DFT results

Formula, Space group, Case, Method, Remark, Result
Co2Pd3Ni4 intermetallic, "C2/m, no. 12", -, HSE12, -, average DOS within approximately ±0.2 eV of the Fermi level 0.248 states/eV per atom; spin polarization near E_F -22.57 %; maximum atom-resolved spin moment 2.464 μB
La2ScIr4Ga3, C222, "Ag substituting for Ir (site 3 of 3), 1 in 12", GGA-PBEsol, -, average DOS within approximately ±0.4 eV of the Fermi level 0.568 states/eV per atom
RhPt5Pd4 intermetallic, "P4/mmm, no. 123", "(110) facet, 3.9 Å thick film", vdW-DF-C09, -, average DOS within approximately ±0.2 eV of the Fermi level 1.775 states/eV per atom
Ta10W, C2/m, -, PET-OMat-S (machine-learned potential), -, compression modulus 191 GPa
thallium mercury selenide Tl2HgSe2, "Pbam, no. 55", "(010) facet, 5.7 Å thick film", r2SCAN+rVV10, -, electron affinity (EA) 3.65 eV
CrPd12Sn3 intermetallic, "P4/mmm, no. 123", "Zn_Sn (site 1 of 2), substituted fraction x = 1/6", r2SCAN+rVV10, -, average DOS within approximately ±0.4 eV of the Fermi level 0.719 states/eV per atom; spin polarization near E_F 23.86 %; total spin moment per cell 6.176 μB; maximum atom-resolved spin moment 3.430 μB
HfTa2Mn3 intermetallic, "P4/mmm, no. 123", "(110) facet, 8.6 Å thick film", HSE, -, net magnetization 0.60 μ_B/atom
barium silver silicide BaAgSi, "P63/mmc, no. 194", "(11-20) facet, 10.9 Å thick film", r2SCAN+SOC, -, work function Φ 3.11 eV
AlAsIn2P2, "Cm, no. 8", "neutral Va_P (site 3 of 4), 36-atom cell, μ_i = μ_i(pure element)", DFT-LDA, doubtful: it includes the strain energy of another functional's geometry, energy of formation 2.72 eV
NiCuSn2 intermetallic, "Pmma, no. 51", "Zn_Ni, substituted fraction x = 1/8", GAM, -, average DOS within approximately ±0.4 eV of the Fermi level 0.455 states/eV per atom
UAu2Al2, Cmme, -, SevenNet-0 (machine-learned potential), not the ground state, formation energy per atom -0.35 eV atom⁻¹
SrGd2Al2O7, I4/mmm, "neutral Al vacancy, 48-atom cell, from the pure elements", SevenNet-0+D3(BJ) (machine-learned potential), -, energy of formation 11.26 eV
indium gallium aluminum phosphide In4GaAlP6, "P3m1, no. 156", "neutral Va_In (site 1 of 4), 48-atom cell, μ_i = μ_i(pure element)", GGA-PBEsol, doubtful, energy of formation 3.77 eV
ordered ScP0.5As0.5, "R-3m, no. 166", "Sb_P, substituted fraction x = 1/13", HSE, -, energy of substitution 1.58 eV
ordered BaMg2Sn1.5Ge0.5, "C222, no. 21", "Cd_Mg (site 3 of 3), substituted fraction x = 1/12", vdW-DF2, -, average DOS within approximately ±0.4 eV of the Fermi level 0.296 states/eV per atom
gold tin antimonide AuSn4Sb, "C2/c, no. 15", "(110) facet, 11.4 Å thick film", HSE, -, work function Φ 4.05 eV
Au7Ag2 intermetallic, "P-31m, no. 162", -, SevenNet-l3i5 (machine-learned potential), -, average volume per atom 18.1 Å³/atom
AtBa2N2, "C2/c, no. 15", "(010) facet, 4.4 Å thick film", PET-MAD-S 1.6 (machine-learned potential), -, surface energy γ 0.41 J/m²
Ag2CdP2S6, "C2/c, no. 15", -, MACE-MPA-0+D3(BJ) (machine-learned potential), -, VRH shear modulus G 15.39 GPa; Young's modulus E in the Hill approximation 41.27 GPa; VRH Poisson's ratio 0.341
yttrium niobium silicide YNbSi, "P4/nmm, no. 129", "(100) facet, 13.9 Å thick film", r²SCAN, -, average DOS within approximately ±0.2 eV of the Fermi level 0.953 states/eV per atom
MgRuGa intermetallic, -, "(110)-oriented slab, about 14 Å thick, with aluminum in place of the outermost gallium", HSE, -, work function Φ 4.26 eV
yttrium tin arsenide Y10Sn3As3, "P-62m, no. 189", "neutral O_i, simulation box of 32 atoms", HSE, -, average DOS within approximately ±0.4 eV of the Fermi level 0.534 states/eV per atom
double perovskite Ca2NiO6W, -, -, GGA-PBEsol, -, calculated largest E_g near the Fermi energy 0.751 eV; calculated HOMO-LUMO gap 0.751 eV
ordered In0.75Al0.25P0.5Sb0.5, "Fmm2, no. 42", -, r²SCAN, -, unit-cell parameter a 8.614 Å; unit cell dimension b 8.687 Å; lattice constant c 12.26 Å
GeSb2Ti5, "I4/mcm, no. 140", "(101) facet, 9.2 Å thick film", GGA-PBEsol, -, work function Φ 3.91 eV
Pt5Pd2Zn intermetallic, "Pbam, no. 55", "Ag_Pd, substituted fraction x = 1/8", vdW-DF3-opt1, -, average DOS within approximately ±0.4 eV of the Fermi level 1.077 states/eV per atom
yttrium rhodium platinum silicide YRhPtSi2, "P4/nmm, no. 129", "neutral Pt_Y, 40-atom cell, μ_i = μ_i(pure element)", r2SCAN+SOC, -, energy of formation 4.10 eV
copper gallium oxide Cu6GaO8, "I4/mmm, no. 139", "Co_Cu, substituted fraction x = 1/12", r²SCAN, "doubtful: the cells may be in different spin or electronic states, so their differences needn't come from the stated change", average DOS within approximately ±0.4 eV of the Fermi level 0.200 states/eV per atom
Zr4N, Pm-3m, "O substituting for N, 1 in 8", OFR2, -, average DOS within approximately ±0.4 eV of the Fermi level 0.851 states/eV per atom
scandium cobalt ruthenium carbide Sc2CoRuC4, "P-4m2, no. 115", -, PBEsol+DMFT, -, largest long-lived d-shell local moment in the paramagnetic state 0.253 μB; largest instantaneous d-shell magnetic moment 1.504 μB; quasiparticle mass enhancement 1.279
ordered Ga0.5Al0.5Sb, "R3m, no. 160", "neutral Va_Sb (next to 4 Al), 32-atom cell, μ_i = μ_i(pure element)", PET-OMat-S (machine-learned potential), -, energy of formation 3.19 eV
calcium ruthenium sulfide CaRu2S6, "P-31m, no. 162", -, PBEsol+DMFT, -, largest long-lived d-shell local moment in the paramagnetic state 0.038 μB; largest instantaneous d-shell magnetic moment 1.334 μB